First-principles data

| Crystal | Space group | Case | Method | Remark | Result |
|---|---|---|---|---|---|
| near-interface dangling-bond defect on a Si atom bonded to three O atoms, in SiO₂ on (001) silicon (model 2) | - | 2.6 Å into the amorphous SiO2 from interface 1, total charge 0, reaction: Si-Cl + H2O → Si-OH + HCl | RPBE | one path at one site in one model; not checked against measurements | forward energy barrier 1.25 eV; Ea,rev 1.84 eV; reaction energy, ΔE -0.59 eV |
| 6-atom Nb nanocluster on adsorbate-free beta-Si₃N₄(0001) | - | most favorable adsorption geometry found, cluster unreacted with the surface | rev-vdW-DF2 | the same calculation in r2SCAN+rVV10 missed its lab check; an atom lies within the surface; rests on an intact structure that is metastable against reacting with the surface; the surface is metastable, as it has a lower form | Eb/n relative to isolated adatoms (positive = attractive) -0.49 eV; reaction energy for cluster(N) → cluster(N−1) + isolated adatom, all adsorbed -1.25 eV |
| fivefold site of GaF₃(01-12) | - | reaction GaBr2* + F* + HBr(g) → GaBr3* + HF(g) at a top Ga atom (originally bonded to 5 F), 2.01 nm² surface cell | rev-vdW-DF2//r²SCAN+rVV10 | not checked against measurements; a state may be metastable | ligand uptake energy (negative = exothermic) 0.53 eV |
| F-43m CdTe containing 2.3×10²⁰ cm⁻³ of Na_Cd defects (1.56% of Cd sites) | - | regular array of uncharged dopant atoms, r2SCAN+rVV10-optimized cell of the undoped host, spin-orbit effects omitted | DFT-r2SCAN | the same calculation in HSE06 missed its lab check | optical band gap widening of the undoped host with the same number of holes in the rigid-band model 0.161 eV; m_opt (pristine host, rigid-band model, equal hole density) 0.599 m_e; unscreened plasmon energy of the undoped host at matched hole density in the rigid-band approximation (RBA) 0.721 eV |
| amorphous mixed oxide of indium, gallium and zinc in the atomic proportions 2:1:2 | - | O atom (bonded to 3 In and 1 Ga at 2.00 to 2.40 Å), undefected host, quenched structure no. 7 | LAK on r²SCAN geometries | such values missed their lab check; a learned potential made the glass | C_Q(¹⁷O) 2.05 MHz |
| one Ar atom on free-standing monolayer 1H-MoS2 with a vacancy of one Mo and three of its S neighbours (cut from the upper face) | - | in its well within the opening | r²SCAN+rVV10 | the defect has reconstructed, with an atom moved to another site | elevation above the sheet's mid-plane 3.51 angstrom; lateral distance from the defect center 1.73 angstrom; net Bader charge of argon -0.01 e; shortest guest–sheet Ar–Mo distance 4.15 angstrom; shortest guest–sheet Ar–S distance 3.72 angstrom; average in-plane outward relaxation of the nearest Mo atoms away from the guest 0.00 angstrom |
| excess oxygen atom in a-W₂N | - | one supercell, lowest-energy site, W at 2.08, 2.22, 2.30, 2.37 and 2.46 Å, without ZPE | PBEsol on rescaled r²SCAN geometries | not checked against measurements; the glass itself settled at a site, which makes this unsure; a cell of the glass isn't fully settled; a most stable site has a host atom moved to another place, and a lower one may have been missed; a learned potential made the glass | solution energy E_sol at the lowest-energy site (per atom, referenced to triplet O₂ gas) -3.58 eV |
| oxygen vacancy with incorporated sulfur near the interface between amorphous HfO₂ and the amorphous In₂O₃ beneath it | - | 2.4 Å from interface 1 on the amorphous In₂O₃ side | HISS | one site in one model; a metastable level in HSE06; includes a wider rearrangement of the stack; its depth differs with its charge; the same calculation in HSE06 missed its lab check | (+1/0) charge transition level above the VBM of amorphous In₂O₃ 1.33 eV |
| second transition state in the aqueous cleavage of the Si-O bond of Si(OH)3-OHf(OH)3 (a cluster model of a silicate of Hf) by H3PO4 | - | 3 further explicit waters, etchant at 1 mol/L, associative path; at this point: H transfer | B3LYP-D4/C-PCM | - | d(Si–O) for the bond to the leaving group 1.661 angstrom; magnitude of the unstable-mode frequency 820 cm^-1 |
| adsorbate-free amorphous InGaZnO₄ | - | one impact of a neutral 5 eV Cl atom, perpendicular incidence, aimed 0.1 Å off the highest In atom, path 1.69 Å from O (at the top) and 0.10 Å from In (1.2 Å below the top), substrate at 0 K, depths from the host's highest atom, positive downward, negative above | r²SCAN molecular dynamics | one trajectory, not a mean; a learned potential made the glass | distance from the impinging particle to its closest neighbor after 1.3 fs of simulation time 3.39 angstrom; distance from the impinging particle to its closest neighbor after 13.1 fs of simulation time 2.84 angstrom; distance from the impinging particle to its closest neighbor after 24.6 fs of simulation time 2.35 angstrom; distance from the impinging particle to its closest neighbor after 36.4 fs of simulation time 2.04 angstrom; distance from the impinging particle to its closest neighbor after 47.5 fs of simulation time 1.88 angstrom; distance from the impinging particle to its closest neighbor after 64.3 fs of simulation time 2.44 angstrom |
| zircon-type ZrSiO₄ | - | Hᵢ-F_O, charge +1, spin 1/2, about C1 symmetry, nucleus: O with 1 Si at 1.61 Å and 2 Zr at 2.21 to 2.23 Å, 2.21 Å from the atom with the most spin | r²SCAN on HSE06 geometries | this charge is never the stable one; the sign means little, as η is near 1 | ¹⁷O quadrupolar coupling constant CQ -2.46 MHz |
| a-In-Ga-O (cation ratio In:Ga = 1:2) | - | O atom (bonded to 2 In and 1 Ga at 1.89 to 2.10 Å), undefected host, quenched structure no. 5 | r²SCAN with semicore states | such values missed their lab check; a learned potential made the glass | C_Q(¹⁷O) 4.98 MHz |
| 4H-SiC | P63mc | B on Si's site next to Mg on Si's site, 4H polytype, charge -2, C1 symmetry, local vibrational mode: the 2nd highest of 3, in a phonon gap | RPBE at r²SCAN's lattice | its lab check passed, but had no case like this | harmonic wavenumber 689 cm^-1 |
| hafnon (HfSiO₄) | - | Ti_Hf-Al_Si, charge 0, spin 1/2, about Cs symmetry, nucleus: Si with 4 O at 1.61 to 1.64 Å, 3.88 Å from the atom with the most spin | DD-PBE0 on HSE06 geometries | - | Voronoi spin population of the atom 0.000 electrons |
| tetragonal SrTiO₃ | I4/mcm, no. 140 | point defect Cr_Ti, charge -1, spin 3/2, about C1 symmetry, nucleus: Cr with 6 O at 1.97 to 1.99 Å, part of the defect and with the most spin | PBEsol on HSE06 geometries | not checked against measurements; some of the distortion may be the host's own; its structure isn't quite that of the measured centre | ⁵³Cr quadrupole coupling constant 0.65 MHz |
| AlN | - | point defect Ru_Al, charge -2, spin 3/2, about C3v symmetry, nucleus: Ru with 4 N at 2.16 to 2.21 Å, part of the defect and with the most spin | r²SCAN on HSE06 geometries | transition-metal guests' couplings missed their lab check; the orbital term is left out, and may be large | ¹⁰¹Ru Fermi-contact hyperfine parameter 64.8 MHz; ¹⁰¹Ru anisotropic hyperfine constant b (A∥ = a + 2b) -2.42 MHz |